Simulation summary

LAK with a full core hole on r²SCAN geometries run on amorphous InGaZnO4 cooled from the melt at 3 K/ps, O atom (neighbours Ga at 1.88 Å (which has 4 O), Zn at 1.93 Å (4 O), Zn at 2.08 Å (4 O), Zn at 2.11 Å (4 O); 2.5 Å from the defect) at an O vacancy (charge +2; the missing O was bonded to 1 In, 1 Ga and 2 Zn; nearest metals Zn at 2.1 Å, In at 2.2 Å, Zn at 2.3 Å, Ga at 2.6 Å and Ga at 3.6 Å), 1 eV broadening, energies calibrated against the measured ZnO peak (remark: such values missed their lab check; a learned potential made the glass; includes a lasting rearrangement of the glass) finished: oxygen K-edge XAS onset (0.25 Mb cross-section threshold) = 532.16 eV, center of gravity of the O K-edge absorption from 528 to 548 eV = 538.74 eV, E_peak (O K-edge XAS, peak 1 of 3) = 534.0 eV, position of the 2nd of 3 oxygen K-edge absorption peaks = 536.1 eV, energy position of peak 3 of 3 in the O K-edge absorption spectrum = 543.0 eV
LAK with a full core hole on r²SCAN geometries run on amorphous Ga-Zn-O with Ga:Zn = 5:1, O atom (of a hydroxyl; neighbours Ga at 2.08 Å (which has 5 O), Ga at 2.10 Å (5 O), Ga at 2.14 Å (5 O); H at 0.970 Å; 0.97 Å from the defect) at interstitial H (charge +1; as a hydroxyl; nearest metals Ga at 2.5 Å, Ga at 2.5 Å, Zn at 2.5 Å, Zn at 2.5 Å and Ga at 2.6 Å), 1 eV broadening, energies calibrated against the measured ZnO peak (remark: such values missed their lab check; a learned potential made the glass; includes a lasting rearrangement of the glass) finished: oxygen K-edge XAS onset (0.25 Mb cross-section threshold) = 534.19 eV, center of gravity of the O K-edge absorption from 528 to 548 eV = 539.67 eV, E_peak (O K-edge XAS, peak 1 of 2) = 535.9 eV, position of the 2nd of 2 oxygen K-edge absorption peaks = 544.5 eV
r²SCAN with half a core hole run on amorphous In-Ga-O with In:Ga = 1:5, O atom (neighbours Ga at 1.84 Å (which has 4 O), Ga at 1.85 Å (5 O), Ga at 1.95 Å (5 O)), sample 2, generated by quenching, no defect introduced, smeared by 1 eV, energy axis anchored to the peak position measured for ZnO (remark: such values missed their lab check; a learned potential made the glass) finished: oxygen K-edge XAS onset (0.25 Mb cross-section threshold) = 533.20 eV, center of gravity of the O K-edge absorption from 528 to 548 eV = 539.40 eV, E_peak (O K-edge XAS, peak 1 of 2) = 535.0 eV, position of the 2nd of 2 oxygen K-edge absorption peaks = 539.2 eV
LAK with a full core hole on r²SCAN geometries run on amorphous In-Ga-Zn oxide (In:Ga:Zn = 2:1:3), random O atom, defect-free (remark: such values missed their lab check; a learned potential made the glass) finished: O K-edge onset for O bonded to 2 In + 1 Ga + 1 Zn (σ = 0.25 Mb, 1 eV broadening, calibrated to expt. ZnO peak, avg. of 5 sites) = 532.11 eV, photon energy at which the O K-edge cross-section first reaches 0.25 Mb, averaged over the 8 sites bonded to 2 In and 2 Zn (1 eV broadening, calibrated to the measured ZnO peak) = 531.66 eV, photon energy at which the O K-edge cross-section first reaches 0.25 Mb, averaged over the 6 sites bonded to 3 In and 1 Zn (1 eV broadening, calibrated to the measured ZnO peak) = 531.68 eV, O K-edge onset for O bonded to 1 In + 1 Ga + 1 Zn (σ = 0.25 Mb, 1 eV broadening, calibrated to expt. ZnO peak, avg. of 4 sites) = 531.89 eV, O K-edge onset for O bonded to 1 In + 1 Ga + 2 Zn (σ = 0.25 Mb, 1 eV broadening, calibrated to expt. ZnO peak, avg. of 11 sites) = 532.34 eV, photon energy at which the O K-edge cross-section first reaches 0.25 Mb, averaged over the 4 sites bonded to 1 In and 3 Zn (1 eV broadening, calibrated to the measured ZnO peak) = 531.83 eV
LAK with a full core hole on r²SCAN geometries run on amorphous Ga-Zn oxide (Ga:Zn = 1:2), O atom (neighbours Zn at 1.86 Å (which has 4 O), Zn at 1.88 Å (4 O), Zn at 1.91 Å (4 O)), defect-free, quenched sample 5, 1 eV broadening, energy scale calibrated to ZnO's measured peak (remark: such values missed their lab check; a learned potential made the glass) finished: oxygen K-edge XAS onset (0.25 Mb cross-section threshold) = 531.66 eV, center of gravity of the O K-edge absorption from 528 to 548 eV = 538.45 eV, E_peak (O K-edge XAS, peak 1 of 5) = 533.4 eV, position of the 2nd of 5 oxygen K-edge absorption peaks = 536.1 eV, energy position of peak 3 of 5 in the O K-edge absorption spectrum = 538.9 eV, X-ray absorption peak energy Ep (O K edge, 4th of 5 peaks) = 542.1 eV
LAK with a full core hole on r²SCAN geometries run on amorphous In-Ga-O with In:Ga = 2:1, O atom (of a hydroxyl; neighbours In at 2.03 Å (which has 4 O), In at 2.17 Å (6 O); H at 0.969 Å; 0.97 Å from the defect) at interstitial H (charge +1; as a hydroxyl; nearest metals In at 2.4 Å, In at 2.4 Å, In at 3.0 Å, Ga at 3.1 Å and Ga at 3.1 Å), 1 eV broadening, energies calibrated against the measured ZnO peak (remark: such values missed their lab check; a learned potential made the glass) finished: oxygen K-edge XAS onset (0.25 Mb cross-section threshold) = 532.82 eV, center of gravity of the O K-edge absorption from 528 to 548 eV = 539.49 eV, E_peak (O K-edge XAS, peak 1 of 3) = 535.1 eV, position of the 2nd of 3 oxygen K-edge absorption peaks = 540.0 eV, energy position of peak 3 of 3 in the O K-edge absorption spectrum = 546.5 eV
r²SCAN with half a core hole run on amorphous In-Ga oxide (In:Ga = 1:2), O atom (neighbours Ga at 1.88 Å (which has 5 O), In at 2.16 Å (5 O), In at 2.20 Å (5 O), Ga at 2.20 Å (5 O); 1.39 Å from the defect) at an O vacancy (charge 0; the missing O was bonded to 2 In and 2 Ga; nearest metals In at 1.8 Å, Ga at 2.1 Å, Ga at 2.1 Å, In at 2.6 Å and Ga at 3.3 Å), 1 eV broadening, energy scale calibrated to ZnO's measured peak (remark: such values missed their lab check; a learned potential made the glass) finished: oxygen K-edge XAS onset (0.25 Mb cross-section threshold) = 531.92 eV, center of gravity of the O K-edge absorption from 528 to 548 eV = 538.57 eV, E_peak (O K-edge XAS, peak 1 of 2) = 534.9 eV, position of the 2nd of 2 oxygen K-edge absorption peaks = 539.8 eV
r²SCAN with a full core hole run on amorphous Ga-Zn oxide (Ga:Zn = 1:1), O atom (neighbours Ga at 1.77 Å (which has 4 O), Zn at 1.93 Å (4 O), Zn at 2.06 Å (4 O)), defect-free, quenched sample 2, 1 eV broadening, energy scale calibrated to ZnO's measured peak (remark: such values missed their lab check; a learned potential made the glass) finished: oxygen K-edge XAS onset (0.25 Mb cross-section threshold) = 531.81 eV, center of gravity of the O K-edge absorption from 528 to 548 eV = 538.75 eV, E_peak (O K-edge XAS, peak 1 of 5) = 534.0 eV, position of the 2nd of 5 oxygen K-edge absorption peaks = 535.6 eV, energy position of peak 3 of 5 in the O K-edge absorption spectrum = 536.9 eV, X-ray absorption peak energy Ep (O K edge, 4th of 5 peaks) = 539.1 eV
r²SCAN with half a core hole run on amorphous In-Ga-Zn oxide (In:Ga:Zn = 3:2:1), O atom (of a hydroxyl; neighbours Ga at 2.05 Å (which has 6 O), In at 2.26 Å (5 O), In at 2.54 Å (5 O); H at 0.984 Å; 0.98 Å from the defect) at interstitial H (charge +1; as a hydroxyl; nearest metals Ga at 2.4 Å, In at 2.6 Å, Zn at 2.6 Å, Ga at 2.8 Å and In at 3.1 Å), 1 eV broadening, energy scale calibrated to ZnO's measured peak (remark: such values missed their lab check; a learned potential made the glass) finished: oxygen K-edge XAS onset (0.25 Mb cross-section threshold) = 532.86 eV, center of gravity of the O K-edge absorption from 528 to 548 eV = 539.72 eV, energy position E_max of the only O K-edge XAS maximum = 541.0 eV
LAK with a full core hole on r²SCAN geometries run on amorphous In-Zn oxide (In:Zn = 1:5), O atom (neighbours In at 2.01 Å (which has 4 O), Zn at 2.01 Å (4 O), Zn at 2.12 Å (4 O), Zn at 2.27 Å (4 O); 2.29 Å from the defect) at an O vacancy (charge 0; the missing O was bonded to 1 In and 3 Zn; nearest metals Zn at 1.7 Å, Zn at 1.9 Å, Zn at 2.0 Å, In at 2.6 Å and Zn at 3.1 Å), 1 eV broadening, energy scale calibrated to ZnO's measured peak (remark: such values missed their lab check; a learned potential made the glass; it may ionize in a larger cell) finished: oxygen K-edge XAS onset (0.25 Mb cross-section threshold) = 530.47 eV, center of gravity of the O K-edge absorption from 528 to 548 eV = 538.20 eV, E_peak (O K-edge XAS, peak 1 of 4) = 531.2 eV, position of the 2nd of 4 oxygen K-edge absorption peaks = 534.0 eV, energy position of peak 3 of 4 in the O K-edge absorption spectrum = 537.2 eV, X-ray absorption peak energy Ep (O K edge, 4th of 4 peaks) = 540.6 eV
r²SCAN with a full core hole run on amorphous Ga-Zn-O with Ga:Zn = 2:1, O atom (neighbours Ga at 1.84 Å (which has 5 O), Ga at 1.89 Å (5 O), Zn at 1.94 Å (5 O)), sample 5, generated by quenching, no defect introduced, smeared by 1 eV, energy axis anchored to the peak position measured for ZnO (remark: such values missed their lab check; a learned potential made the glass) finished: oxygen K-edge XAS onset (0.25 Mb cross-section threshold) = 532.59 eV, center of gravity of the O K-edge absorption from 528 to 548 eV = 538.85 eV, E_peak (O K-edge XAS, peak 1 of 3) = 534.6 eV, position of the 2nd of 3 oxygen K-edge absorption peaks = 538.2 eV, energy position of peak 3 of 3 in the O K-edge absorption spectrum = 543.2 eV